Simulation summary

Q: What does r2SCAN+rVV10 give for tetragonal thorium nitride bromide (P4/nmm, no. 129) (T = 600 K)?
A: The κL along a is 5.5 W/(m K), the κL along b is 5.5 W/(m K) and the c-axis lattice thermal conductivity is 0.79 W/(m K).

Task: estimate the HSE result for rhombohedral MgPdF6 (R-3, no. 148).
Answer: ion-clamped dielectric constant 2.62, refractive index 1.62, birefringence Δn 0.018, normal-incidence reflectance below the band gap 0.056 and αe 8.04 Å³ per formula unit

Task: estimate the r2SCAN+U+rVV10 and HSE06 result for rokühnite (FeCl2·2H2O) (remark: has imaginary modes).
Answer: frequency of the highest polar LO mode 3629 1/cm

Task: estimate the r2SCAN+rVV10 result for tetragonal CsCd4P3 (P4/mmm, no. 123) (T = 300 K).
Answer: frequency ω at which the normalized cumulative κL of 100 nm grains reaches 50% 47 1/cm and frequency ω at which the normalized cumulative κL of 100 nm grains reaches 90% 172 1/cm